Sr2AuGe3 [Fmmm], Ag substituting for Au, 1 in 4 by r2SCAN+SOC => average DOS within approximately ±0.4 eV of the Fermi level 0.213 states/eV per atom
orthorhombic Ir₂Si [Pnma], iridium-site antimony (site 1 of 2), 1 in 16 by HISS => average DOS within approximately ±0.4 eV of the Fermi level 0.293 states/eV per atom